Simulation summary

r2SCAN run on Ti2TaGe2 (P4/mbm) finished: root mean square Fermi velocity = 3.97 10⁵ m/s, ħω_p,a = 3.07 eV, plasma energy along the b direction = 3.07 eV, c-axis plasma energy ħω_p = 3.81 eV
r2SCAN run on CaLaMnTaO6 (Pc) finished: formation energy from the elements = -3.18 eV per atom
Boltzmann equation in the hybrid HSE06 run on magnesium aluminate spinel finished: fractional contribution of the wave-like channel to κ_ph at T = 300 K (BTE, HSE06 force constants) = 3.47 %, ratio of maximum to minimum directional lattice thermal conductivity at 300 K from the Boltzmann transport equation with HSE06 = 1.00, smallest principal value of the lattice thermal conductivity tensor at 300 K (HSE06) = 36.1 W/(m·K), mean relative phonon linewidth at 300 K (BTE, HSE06) = 0.79 %, average lattice thermal conductivity at 300 K from the Boltzmann transport equation (HSE06) = 36.10 W/(m·K); vs measured: thermal conductivity 14.6 W/(m K) (spinel, 298 K)
HSE06, on the structure from r2SCAN, of the electrons alone, at long wavelengths run on chalcopyrite copper aluminum ditelluride finished: birefringence Δn calculated with HSE06 = 0.003, n (HSE06) = 2.794; vs measured: refractive index 3.3 (chalcopyrite)
r2SCAN run on Y3RuCu2 (P-3m1), spin-orbit: if heavy finished: electrical resistivity due to phonon scattering at 300 K in the direction of highest conductivity (r²SCAN plus any spin-orbit coupling correction) = 16.55 micro-ohm cm, resistivity anisotropy ρ_max/ρ_min (r2SCAN, with any spin-orbit correction) = 1.16, resistivity due to phonon scattering at 77 K, calculated with Ziman's formula = 3.45 micro-ohm cm, r2SCAN phonon-limited temperature coefficient of resistivity α at 300 K with any correction for spin-orbit coupling = 0.349 % per K, r2SCAN Drude scattering time τ of electrons at 300 K, including any SOC correction = 10.9 fs, unscreened free-carrier plasma energy (r2SCAN meta-GGA, any SOC correction included) = 4.97 eV
r2SCAN run on Ti3SiO (Cmcm) finished: density = 4.81 g/cm3, decomposition energy ΔE_d (compound minus competing phases) = -15 meV per atom, atomisation energy per atom = 5.91 eV per atom, density of states at the Fermi energy = 0.38 per eV per atom
r2SCAN run on Mg14CdZnO16 (P4/mmm) finished: density = 4.17 g/cm3, decomposition energy ΔE_d (compound minus competing phases) = 37 meV per atom, atomisation energy per atom = 4.99 eV per atom
strained cells' levels (r2SCAN, without spin-orbit coupling) run on Sr3As4 (Fdd2) finished: deformation potential constant for holes = 1.6 eV
r2SCAN+rVV10 run on Cs2SnO2 (P-1) finished: total magnetic moment per atom = 0.00 Bohr magnetons per atom
r2SCAN run on Ti5CuBi3 (P6_3/mcm) finished: E_p,mid/E_p,max of the three principal plasma energies = 0.68, solar absorption efficiency of a flat surface = 47 %, light transmittance τ_v of a layer of thickness 10 nm under daylight illumination = 28 %, Q_LSP (−ε′/ε″) at 633 nm = 0.00, reflectivity at 633 nm = 50 %, absolute reflectance anisotropy between polarizations at 633 nm = 2 points
HSE06 run on SnMo2O8 (P2/c) finished: theoretical band-gap energy = 4.02 eV
r2SCAN+rVV10 run on Ni2PdS4 (Imma) finished: total magnetic moment per atom = 0.01 Bohr magnetons per atom